strontium digallide (SrGa$_2$) (P6/mmm, hexagonal), (10$\bar{1}$1)-oriented surface | r2SCAN | E$_{surf}$ 0.83 J m-2